DFT results

## Rb2VBr5 (I4mm)
DFT-PBEsol results
remark: doubtful: the average over energy may be far from the value at the Fermi level itself, and can even change the other way
DOS within ~0.2 eV of EF: 0.830 states/eV per atom

## MgCd5S2Te4 (P3m1)
DFT-r2SCAN results
volume per atom: 31.3 Å³ per atom

## NiPSiO (Pmc2_1)
DFT-r2SCAN results
DOS within ~0.2 eV of EF: 0.282 states/eV per atom

## Ti2WAl2 (C2/m), pressurized to 10 GPa
DFT-r2SCAN results
a: 12.68 angstrom
b-axis length: 4.375 angstrom
c-axis length: 2.757 angstrom
ρ_calc: 7.392 g/cm^3
avg. NN distance rNN: 2.604 angstrom
d_min(Ti–first shell): 2.639 angstrom

## Mo2Ru3 (P3m1), -0.75% uniaxial strain along [0001]
PET-OMAD-S (machine-learned potential) results
elastic strain energy: 1.039 meV/atom
σ_uniaxial (tensile > 0): -3.098 GPa

## Co3CuNi4 (Cm)
DFT-r2SCAN results
DOS within ~0.2 eV of EF: 0.901 states/eV per atom
spin polarisation of the electronic states near the Fermi level: -69.20 %
highest spin magnetic moment among all atomic sites: 2.005 μ_B

## Mn4HgS4Te (Cm)
MACE-MPA-0 (machine-learned potential) results
formation enthalpy: -0.40 eV per atom

## HfNbO4 (C2/m)
DFT-r2SCAN results
DOS within ~0.4 eV of EF: 0.305 states/eV per atom

## anti-Ruddlesden–Popper Ca4As2O
DFT (LDA) results
calculated energy band gap: 1.12 eV

## GePb5C2 (Pm)
DFT-PBEsol results
volume per atom: 26.7 Å³ per atom

## GdAgSe2 (I4_1md), pressurized to 6 GPa
DFT-HSE06 results
highest spin magnetic moment among all atomic sites: 6.859 μ_B

## KMgBiBr6 (P312), pressurized to 3 GPa
TASK results
me*: 1.01 m_e

## Ba2ZnO3 (P-3m1)
DFT-PBEsol results
softest optical mode frequency at q = 0 (negative if unstable): -83.88 cm^-1
ε∞ (isotropic average): 5.150
directionally averaged long-wavelength refractive index: 2.269
linear birefringence (e-ray index minus o-ray index): -0.081

## Zr2SnS2Se4 (P3m1)
HSE03 results
calculated energy band gap: 0.79 eV

## Na2UF8 (I4/mmm), +2.4% isotropic strain within the (001) plane
DFT-PBEsol results
calculated energy band gap: 2.79 eV

## MnIrO4 (P2_1)
optB88-vdW results
magnetic moment: 0.36 μ_B/atom

## Sc2Se2Te (Immm), -1% isotropic strain within the (001) plane
DFT-r2SCAN results
harmonic average of the effective mass of holes over crystal directions: 0.247 m_e
elastic strain energy: 2.149 meV/atom
direction-averaged in-plane stress σip (positive for tension): -1.288 GPa

## PdO2F (C222_1), -3% isotropic strain within the (010) plane
DFT-HSE06 results
calculated energy band gap: 0.00 eV

## magnesium aluminate spinel, +1.5% uniaxial deformation along [111]
DFT-PBEsol results
median ħω of optical transitions: 12.38 eV
elastic strain energy: 2.162 meV/atom
σ_uniaxial (tensile > 0): 5.133 GPa

## Rb3KZn2Pb2 (Pm), -0.75% isotropic strain within the (001) plane
CAM-B3LYP results
calculated smallest valence-to-conduction band gap at the same k-point: 2.929 eV

## Cr3Si (Fm-3m)
DFT-r2SCAN results
remark: doubtful
Debye temperature derived from elastic moduli: 540.3 K
lab value: Cr3Si (Pm-3n): Debye temperature = 439 K (film, from parallel-resistor fit to resistivity curve, Bloch-Grüneisen resistivity fit)

## C16H4Cl4N4 (P-1), under biaxial strain of +1% in the (010) plane, other dimensions fixed
HSE06+D3(BJ) results
me*: 4.60 m_e

## hexagonal Sb2Te
r2SCAN+D3(BJ) results
DOS within ~0.2 eV of EF: 0.072 states/eV per atom

## n-butane (C4H10), pressurized to 2 GPa
PET-OMAD-S+D3(BJ) (machine-learned potential) results
volume per atom: 6.3 Å³ per atom

## Nb7Mo (I4/mmm)
DFT-r2SCAN results
DOS within ~0.2 eV of EF: 1.265 states/eV per atom
VRH shear modulus G: 15.29 GPa
E_VRH: 44.65 GPa
C11: 204.8 GPa
C12: 203.2 GPa
C13: 143.6 GPa

## SnHg3S4 (Fmm2)
DFT-r2SCAN results
calculated energy band gap: 0.66 eV

## C7H5N3S6 (P-1)
rVV10 results
harmonic average of the effective mass of holes over crystal directions: 1.304 m_e
VRH shear modulus G: 5.73 GPa
E_VRH: 15.38 GPa
Poisson's ratio (Voigt–Reuss–Hill average): 0.342

## CuMnGaS3 (P1), moments alternating up-down-up-down
WC results
calculated energy band gap: 0.35 eV

## Ru2Co3Pd2 (C2/m)
DFT-PBEsol results
⟨dNN⟩ (Ru site, 12-fold coordination): 2.597 angstrom

## C3H9BrSn (P2_1/m)
r2SCAN+D3(BJ) results
volume per atom: 12.2 Å³ per atom

## CaB2F8 (P-3m1), +1.6% biaxial strain in the (0001) plane, other dimensions held
rev-vdW-DF2 results
me*: 0.84 m_e

## Zr6IrSb2 (P-62m), -1.2% biaxial strain in the (0001) plane
DFT-PBEsol results
calculated energy band gap: 0.00 eV